r2SCAN run on MgSr3Zn2 (space group P4/mmm) finished: Mg-site Vzz = -0.22 ×10²¹ V/m², EFG asymmetry parameter η at the Mg site = 0.00, magnitude of the Mg quadrupole coupling constant = 1.06 MHz, maximum magnesium nuclear quadrupole resonance (NQR) frequency = 0.317 MHz, Zn-site Vzz = 0.20 ×10²¹ V/m², EFG asymmetry parameter η at the Zn site = 0.00
r2SCAN run on NiY6Zn5 (space group Cmmm) finished: average Y Bader charge = 1.49 e, average Ni Bader charge = -1.82 e, average Zn Bader charge = -1.42 e
r2SCAN+rVV10 run on C13H6Br2ClN2O3Re (space group P-1) finished: volume = 13.9 Å³ per atom
r2SCAN+rVV10 run on Ba8PtRh2 (space group C2/m) finished: 44 component of the elastic stiffness tensor in Voigt notation = 5.4 GPa, 55 component of the elastic stiffness tensor in Voigt notation = 2.2 GPa, 66 component of the elastic stiffness tensor in Voigt notation = 8.8 GPa, 15 component of the elastic stiffness tensor in Voigt notation = -1.8 GPa, 25 component of the elastic stiffness tensor in Voigt notation = 0.4 GPa, 35 component of the elastic stiffness tensor in Voigt notation = -1.5 GPa
r2SCAN shifted to the HSE06 gap run on LiO6ReSr2 (space group I4/m) finished: no(589 nm) = 2.34, c-axis refractive index at 589 nm = 2.33
r2SCAN run on PbZrV2O8 (space group P-3m1) finished: volume = 15.8 Å³ per atom
r2SCAN run on RbNb2PS10 (space group Pc) finished: 46 component of the elastic stiffness tensor in Voigt notation = -2.4 GPa
r2SCAN run on AgGa5Ti4 (space group P4/mmm) finished: bare Drude plasma energy = 4.24 eV, lowest bare plasma energy over all polarisations = 3.42 eV, lowest bulk plasmon energy = 15.30 eV, solar energy absorption of an opaque layer = 46 %, T_vis of a 10 nm film = 25 %, energy width ΔE of the hyperbolic window = 0.00 eV
r2SCAN run on AtH4P (space group P4/nmm) finished: r2SCAN gap without SOC = 3.67 eV
r2SCAN+rVV10 run on MnSiTe3 (space group R-3) finished: nearest-neighbour Si–Si distance = 2.29 Å, minimum silicon–tellurium bond distance d_min = 2.51 Å, minimum manganese–tellurium bond distance d_min = 2.84 Å
r2SCAN+SOC run on ClSbTe (space group P3m1) finished: valence-band spin splitting = 89 meV, k-linear spin-splitting coefficient of the valence band = 1.1 eV Å, SOC-induced conduction-band spin splitting = 0.00 meV
r2SCAN run on BiCrS2 (space group R-3m) finished: magnitude of the Cr quadrupole coupling constant = 4.22 MHz, maximum chromium nuclear quadrupole resonance (NQR) frequency = 2.11 MHz, S-site Vzz = 4.07 ×10²¹ V/m², EFG asymmetry parameter η at the S site = 0.00, magnitude of the S quadrupole coupling constant = 6.83 MHz, maximum sulfur nuclear quadrupole resonance (NQR) frequency = 3.42 MHz
r2SCAN run on PtRhTaTi (space group I-4m2) finished: λ_dip (reflectance) = 650 nm, minimum reflectance of the dip = 54 %
r2SCAN run on CaCu4Sc2Si4 (space group Immm) finished: bare Drude plasma energy = 3.35 eV, lowest bare plasma energy over all polarisations = 1.98 eV, lowest bulk plasmon energy = 16.13 eV, solar energy absorption of an opaque layer = 50 %, T_vis of a 10 nm film = 22 %, energy width ΔE of the hyperbolic window = 0.00 eV
r2SCAN run on AuFeMn2N (space group P4/mmm) finished: λ_dip (reflectance) = 450 nm, minimum reflectance of the dip = 39 %
r2SCAN run on YPtCuAl2 (space group I4mm) finished: Re(ε) at 633 nm = -9.8, Im(ε) at 633 nm = 11